Calculated properties

amorphous In-Ga-Zn-O (In:Ga:Zn = 1:3:2), In atom (neighbours O at 2.10, 2.10, 2.23, 2.24, 2.40 and 2.44 Å; nearest metal Ga at 3.07 Å; 3.75 Å from the defect) at an O vacancy (charge +1; the missing O was bonded to 1 In and 3 Ga; nearest metals Ga at 1.6 Å, Ga at 1.8 Å, Ga at 2.3 Å, In at 2.4 Å and Ga at 3.2 Å) / HSE06 on r2SCAN geometries (remark: a learned potential made the glass; this form is never the stable one in HSE06) / s-channel spin population in the atom's projector augmented-wave sphere 0.002 electrons / l = 1 projected spin population in the atom's PAW augmentation sphere 0.000 electrons / d-orbital spin population in the atom's PAW sphere 0.000 electrons
β-Si3N4 (0001) with surface densities of 6.0 nm⁻² for NH2 and 6.0 nm⁻² for NH, N atom (in BCl2H5HfN3; bonded to 2 H, B and Hf) of the adsorbed product of the step Hf-N-H* + BCl3 → Hf-N-BCl2* + HCl (earlier: HfCl4 binds at N-H and loses Cl as HCl, then NH3 replaces the grafted group's Cl with NH2, releasing HCl (three times)), θ = 0.67 nm⁻² / HSE06 ΔSCF on r2SCAN+rVV10 geometries (remark: not checked against measurements; the product may have lower forms) / ΔBE(N 1s) vs. gas-phase NH3 (reference N bonded to 3 H) -3.04 eV
aqueous [In(C3H4N2)(OH)(H2O)4]²⁺ ion, octahedral, singlet, ligand bound by 1 ring N, protonated at ring N; ligand, in any protonation state: imidazole / ωB97M-V/SMD//B3LYP-D4 with no outer waters / Wiberg bond order of the In–N(ring) bond 0.43 / bond order between indium and coordinated OH⁻ from Wiberg analysis 0.61 / In–O(water) Wiberg bond order 0.27
α-quartz silicon dioxide (space group P3_221, trigonal), gold interstitial (Au_i), global-minimum configuration found for each charge state / r2SCAN (remark: the supercell may bias an open shell's anisotropy; not checked against measurements) / lowest of the three principal elastic dipole components, charge +2, Fermi level pinned to the VBM (positive = lattice dilation) -0.3 eV / middle eigenvalue of the elastic dipole tensor, charge state +2, E_F at the valence band maximum (positive for lattice expansion) 1.5 eV / P_max(q = +2, E_F = E_VBM), largest eigenvalue of the elastic dipole tensor (positive = expansion) 6.1 eV
Ta2N (tantalum heminitride) (space group P-3m1, trigonal), r²SCAN geometry / r2SCAN with spin–orbit coupling / ρ₀λ product along a (constant mean free path approximation) 12.5 ×10⁻¹⁶ Ω m² / c-axis ρ₀λ figure of merit in the constant-mean-free-path approximation 7.91 ×10⁻¹⁶ Ω m² / ρλ (constant λ, from direction-averaged σ) 10.5 ×10⁻¹⁶ Ω m²
bare Co(0001), ordered monolayer of the carboxylic acid C5H10O2 (R-COOH → RCOO* + ½ H2, R = butyl), 5.44 molecules per nm², 2 per cell / optB88-vdW on rev-vdW-DF2 geometries (remark: this kind of calculation missed its lab check; such changes were mostly too negative; noisy by about 0.05 eV) / work function shift ΔΦ on coating -1.52 eV
amorphous In-Zn oxide (In:Zn = 2:1), In atom (bonded to 5 O; 2.73 Å from the defect) at interstitial H (charge +1; as a hydroxyl; nearest metals Zn at 2.4 Å, In at 2.7 Å, In at 2.7 Å, Zn at 2.8 Å and In at 2.9 Å) / r2SCAN (remark: such values missed their lab check, which had only other elements; a learned potential made the glass; includes a lasting rearrangement of the glass; the sign means little, as η is near 1) / ¹¹⁵In quadrupolar coupling constant C_Q -130 MHz / quadrupolar asymmetry parameter η_Q 0.90
am-Ga2O3, O atom (bonded to 3 Ga at 1.84 to 2.06 Å), melt-quench model no. 2, without defects / r2SCAN with semicore states (remark: such values missed their lab check; a learned potential made the glass) / ¹⁷O C_Q 6.29 MHz
Si(100)-(2×1), with one H on each dimer atom, carrying the product of MoO2Br2 → MoOBr2(H)* + O* (with what it took from the surface in brackets), reaction MoHOBr2* + H2 → MoH2Br2(OH)*, surface cell area 1.18 nm² / r2SCAN+rVV10 / length of the new H-O bond in the product 0.96 Å / length of the new Mo-H bond in the product 1.66 Å
CH3CCH_ads → CH3CC_ads + H_ads on aluminum-terminated theta-phase CuAl2(001) / optB88-vdW//rev-vdW-DF2 (remark: the same calculation in rev-vdW-DF2 missed its lab check) / transition-state energy relative to the adsorbed reactant 1.54 eV / transition-state energy referenced to the vapor-phase reactant -0.71 eV
TaH2 (space group Fm-3m), r2SCAN structure / LAK / ρ₀λ product (constant mean free path approximation) 7.17 ×10⁻¹⁶ Ω m²
NiAs-type IrSn (space group P6_3/mmc, hexagonal) / PBEsol + Boltzmann transport with electron-phonon scattering (remark: the same calculation in r2SCAN missed its lab check on Hall coefficients for a constant mean free path) / low-field ordinary Hall constant at 295 K for a field applied along the a direction (positive if hole-like) 0.150 ×10⁻¹⁰ m³/C / ordinary Hall coefficient R_0 in the low-field limit (T = 295 K, H ∥ c, negative for electrons) -0.549 ×10⁻¹⁰ m³/C / ordinary R_H at 295 K (low-field limit, directional average, negative if electron-like) -0.083 ×10⁻¹⁰ m³/C / 295 K Hall mobility calculated from directional means (phonon scattering only) 0.88 cm²/Vs
amorphous Ta2O5 with 4.7 OH per nm², reaction [C2H5O]* + Ru(tmm)(CO)3 → [C2H5O]Ru(tmm)(CO)2* + CO (Ru(tmm)(CO)3 = tricarbonyl(trimethylenemethane)ruthenium) at a full inhibitor layer of ethanol (bound by EtOH + OH* → C2H5O* + H2O; 4.7 per nm²), 1.27 nm² cell, gas at 10 Pa / transition-state theory on HSE06-D3(BJ)//r2SCAN+rVV10 (remark: not checked against measurements; from a constrained structure, not a true saddle; one patch of a glass that a learned potential made; the slab has a lower form; the true top may be higher; with estimated vibrations) / log10(net TOF / s⁻¹) at 150 °C, without competing reactions -21.9 / log10(net TOF / s⁻¹) at 250 °C, without competing reactions -17.9 / log10(net TOF / s⁻¹) at 350 °C, without competing reactions -15.1
SiMe3(NMe2) adsorbed on Si0.5Ge0.5(100)-(2×1), with one H on each dimer atom, intact molecule, surface coverage 0.82 nm^-2 / rev-vdW-DF2//r2SCAN+rVV10 (remark: not checked against measurements; one random arrangement of the alloy) / adsorption energy (negative if bound) -0.46 eV
antipolar Pbca HfO2 (100) slab in vacuum (6 cation layers), NH3 adsorbed on both surfaces at 2 per 26 Å² each, indexed to lattice parameters 10.0, 5.2 and 5.0 Å / r2SCAN+rVV10 (remark: not checked against measurements; sensitive to the arrangement of H; the k-mesh can miss a band edge) / electron affinity from the bulk CBM, averaged over both surfaces 0.47 eV
reaction Ga(CH3)3(g) + SiH2Cl2(g) → Ga(SiHCl2)(CH3)2(g) + CH4(g) / transition-state theory with Eckart tunneling on r2SCAN-D4//ωB97X-D3(BJ) (remark: not checked against measurements) / log10(k_∞/cm³ molecule⁻¹ s⁻¹) at 100 °C -29.6 / log10(k_∞/cm³ molecule⁻¹ s⁻¹) at 200 °C -26.5 / log10(k_∞/cm³ molecule⁻¹ s⁻¹) at 300 °C -24.4 / log10(k_∞/cm³ molecule⁻¹ s⁻¹) at 400 °C -22.9
Cu_2 cluster adsorbed on Mo(110), most favorable adsorption geometry found, cluster unreacted with the surface / PBEsol (remark: the same calculation in r2SCAN+rVV10 missed its lab check) / energy gain per atom on clustering of isolated adatoms (positive if clustering is favorable) 0.14 eV / reaction energy for cluster(N) → cluster(N−1) + isolated adatom, all adsorbed 0.27 eV / energy per metal atom referenced to the bulk phase of the metal 0.20 eV / E_b = (E_slab + n E_atom − E_cluster/slab)/n 3.88 eV
amorphous InGaZnO4 of low density (5.24 g/cm³), O atom (bonded to 2 Ga; 2.94 Å from the defect) at interstitial H (charge -1; as H on metal; nearest metals In at 1.7 Å, Ga at 3.1 Å, Ga at 3.5 Å, Zn at 3.7 Å and Ga at 3.7 Å) / LAK on r2SCAN geometries (remark: such values missed their lab check; a learned potential made the glass; usually not the lowest form at this charge) / ¹⁷O C_Q -5.74 MHz
a single Au adatom at an A step (with a square microfacet) of Al(111) / transition-state theory on RPBE with r2SCAN+rVV10's prefactor (remark: the same calculation in r2SCAN+rVV10 missed its lab check on barriers) / periphery-diffusion hopping rate per path along the foot of the step at 25 °C 520000 s⁻¹ / periphery-diffusion hopping rate per path along the foot of the step at 100 °C 1.1e+07 s⁻¹ / periphery-diffusion hopping rate per path along the foot of the step at 250 °C 3.9e+08 s⁻¹ / periphery-diffusion hopping rate per path along the foot of the step at 400 °C 2.7e+09 s⁻¹
amorphous In-Ga-Zn-O (In:Ga:Zn = 10:1:1), O atom (bonded to 3 In and 1 Zn at 1.96 to 2.24 Å), melt-quench model no. 1, without defects / r2SCAN with semicore states (remark: such values missed their lab check; a learned potential made the glass) / ¹⁷O C_Q -1.69 MHz
bare W(110), reaction Mo(cht)(CO)3 → C10H7MoO3* + H* (by C-H scission; Mo(cht)(CO)3 = tricarbonyl(cycloheptatriene)molybdenum), 1.13 nm² cell, gas at 10 Pa / transition-state theory on r2SCAN+rVV10 (remark: this method missed its lab check on sticking probabilities; the adsorbed molecule has a nearly broken bond) / Arrhenius activation energy of the reaction from the adsorbed state at 250 °C 0.33 eV / log₁₀ of the Arrhenius prefactor for the surface reaction starting from the adsorbed state, in s⁻¹, at 250 °C 12.9 / lg(k/s⁻¹) for the reaction starting from the adsorbed state, 250 °C 9.7
reaction Ru(chd)(CO)3* → Ru(cyclo[CH2CHCHCHCHCH])(CO)3* + H* on Ru(0001) precovered with 10.1 H per nm², 1.59 nm² cell, chd: 1,3-cyclohexadiene / rev-vdW-DF2 (remark: the search may have missed a lower arrangement of the layer) / carbon-hydrogen distance in the activated complex (bond being broken) 1.48 Å / absolute value of the transition-state imaginary frequency, frozen slab 888 cm-1 / q_Bader(ads) at the TS -0.88 e / ZPVE correction to the forward barrier height -0.22 eV
dangling orbital on arsenic back-bonded to two Ga atoms close to where Al2O3 meets the As-terminated (001) face of GaAs, 0.7 Å into the GaAs from interface 1, the upper As-terminated (001) face of GaAs against Al2O3, total charge 0, reaction: As-H → bare As + H in a nearby bond / r2SCAN (remark: one path at one site in one model; the bonds that change differ from those named; only H's modes are counted; not checked against measurements) / vibrational zero-point term in the forward activation barrier for ¹H -0.093 eV / zero-point correction to the forward migration or reaction barrier for ²H -0.066 eV / ZPVE correction to the reverse reaction barrier with H -0.097 eV / ΔZPE of the reverse barrier with deuterium -0.068 eV / ZPE(final state) − ZPE(initial state), H isotope 0.004 eV / ΔE_ZPE (reaction, D) 0.003 eV
CHCHCC* → C2H2* + C2* on Al/Rh-terminated RhAl(110) / harmonic transition-state theory on rev-vdW-DF2 (remark: this method missed its lab check on barriers) / decadic logarithm of the forward rate coefficient in s⁻¹ at 200 °C -2.5 / decadic logarithm of the forward rate coefficient in s⁻¹ at 300 °C 0.2 / decadic logarithm of the forward rate coefficient in s⁻¹ at 400 °C 2.0 / log10 of the reverse rate constant in s⁻¹ at 300 °C, per site at unit coverages 0.0